We ran r²SCAN on diffusion of the Si vacancy along the (101) twin boundary in C54 TiSi2 (a, b, c in order of increasing length) (remark: not checked against measurements) and found that its energy of the defect at the boundary minus that of the same defect in bulk TiSi2 is -1.43 eV.